NbCoAs [Pnma], neutral Co-on-Nb antisite, 24-atom cell, from the pure elements by DFT (r2SCAN) => defect formation enthalpy ΔH$_{f}$ 1.27 eV
InSb-I, V$_{\mathrm{In}}^{0}$, 32-atom cell, Sb-rich by DFT (r2SCAN) => defect formation enthalpy ΔH$_{f}$ 2.47 eV
Ge11C [C2], neutral Ge interstitial, 24-atom cell, Ge-rich by mBEEF (remark: doubtful: it includes the strain energy of another functional's geometry) => defect formation enthalpy ΔH$_{f}$ 1.19 eV
In$_{3}$Ga$_{2}$Al$_{2}$As$_{7}$ [No. 1], V$_{\mathrm{Ga}}^{0}$ (site 1 of 2), 28-atom cell, from the pure elements by DFT (PBEsol) => defect formation enthalpy ΔH$_{f}$ 3.30 eV
InMnGaF$_{6}$ [No. 149], F$_{\mathrm{i}}^{0}$, 27-atom cell, from the pure elements by hybrid DFT (HSE06) (remark: doubtful: it includes the strain energy of another functional's geometry) => defect formation enthalpy ΔH$_{f}$ -0.66 eV
InGa$_{5}$N$_{5}$As [No. 8], V$_{\mathrm{N}}^{0}$ (site 4 of 5), 36-atom cell, from the pure elements by PET-OMat-S (machine-learned potential) => defect formation enthalpy ΔH$_{f}$ 1.13 eV
Pd$_{2}$AgS$_{3}$ [No. 164], V$_{\mathrm{S}}^{0}$, 36-atom cell, from the pure elements by MACE-MPA-0+D3(BJ) (machine-learned potential) => defect formation enthalpy ΔH$_{f}$ 1.64 eV
YOs$_{3}$B$_{2}$ [No. 191], V$_{\mathrm{Y}}^{0}$, 36-atom cell, from the pure elements by DFT (PBEsol) => defect formation enthalpy ΔH$_{f}$ 4.69 eV
Mg$_{2}$Hf$_{2}$Ti [No. 139], H$_{\mathrm{i}}^{0}$, 25-atom cell, from the pure elements by DFT (PBEsol) => defect formation enthalpy ΔH$_{f}$ -0.74 eV
BaIrPtO6 [P312], neutral Pt interstitial, 27-atom cell, from the pure elements by LAK (remark: doubtful: it includes the strain energy of another functional's geometry) => defect formation enthalpy ΔH$_{f}$ 0.45 eV
BeCdSSe [No. 156], S$_{\mathrm{i}}^{0}$, 36-atom cell, from the pure elements by PBEsol+D3(BJ) (remark: doubtful: it includes the strain energy of another functional's geometry) => defect formation enthalpy ΔH$_{f}$ -0.49 eV
Hf$_{4}$Ti$_{2}$Al$_{3}$C$_{3}$ [No. 15], V$_{\mathrm{Al}}^{0}$ (site 2 of 2), 24-atom cell, from the pure elements by DFT (PBEsol) => defect formation enthalpy ΔH$_{f}$ 2.82 eV
IrCu$_{7}$ [No. 123], V$_{\mathrm{Cu}}^{0}$ (site 2 of 4), 32-atom cell, Cu-rich by PET-OMat-S (machine-learned potential) => defect formation enthalpy ΔH$_{f}$ 1.10 eV
Ga$_{5}$Al$_{3}$P$_{5}$As$_{3}$ [No. 1], F$_{\mathrm{i}}^{0}$, 32-atom cell, from the pure elements by SevenNet-l3i5 (machine-learned potential) => defect formation enthalpy ΔH$_{f}$ -2.48 eV
NaBe$_{4}$As$_{3}$ [No. 166], O$_{\mathrm{i}}^{0}$, 32-atom cell, from the pure elements by BEEF-vdW => defect formation enthalpy ΔH$_{f}$ -2.29 eV
Zr$_{4}$CuC$_{2}$N [No. 166], N$_{\mathrm{C}}^{0}$, 32-atom cell, from the pure elements by hybrid DFT (HSE06) (remark: doubtful: it includes the strain energy of another functional's geometry) => defect formation enthalpy ΔH$_{f}$ -1.76 eV
Zn$_{6}$S$_{5}$Se [No. 6], V$_{\mathrm{S}}^{0}$ (site 4 of 5), 24-atom cell, from the pure elements by MACE-MPA-0 (machine-learned potential) => defect formation enthalpy ΔH$_{f}$ 3.84 eV
NbSe2I2, neutral Se vacancy (site 1 of 2) in a sheet, 30-atom cell, from the pure elements by vdW-DF-cx (remark: doubtful: it includes the strain energy of another functional's geometry) => defect formation enthalpy ΔH$_{f}$ 0.57 eV
MgScPd$_{4}$Ga$_{2}$ [No. 166], Sc$_{\mathrm{Pd}}^{0}$ (next to 4 Ga, 3 Mg and 1 Sc), 32-atom cell, from the pure elements by PET-OMAD-S (machine-learned potential) => defect formation enthalpy ΔH$_{f}$ 0.94 eV
BaAgF5 [P-1], neutral F vacancy (site 2 of 5), 28-atom cell, from the pure elements by DFT (r2SCAN) => defect formation enthalpy ΔH$_{f}$ 2.12 eV
In$_{2}$GaPAs$_{2}$ [No. 156], Ga$_{\mathrm{In}}^{0}$ (site 1 of 4), 48-atom cell, from the pure elements by DFT (r2SCAN) => defect formation enthalpy ΔH$_{f}$ -0.17 eV
CuAuSn [F-43m], neutral Au-on-Cu antisite, 24-atom cell, from the pure elements by DFT (PBEsol) => defect formation enthalpy ΔH$_{f}$ 0.04 eV
Ti$_{4}$TaNb$_{3}$C$_{8}$ [No. 12], V$_{\mathrm{Nb}}^{0}$ (site 1 of 2), 48-atom cell, from the pure elements by DFT (PBEsol) => defect formation enthalpy ΔH$_{f}$ 6.34 eV
Sr3Gd4O9 [R3], neutral Sr vacancy (site 1 of 3), 32-atom cell, from the pure elements by MACE-MPA-0 (machine-learned potential) => defect formation enthalpy ΔH$_{f}$ 6.43 eV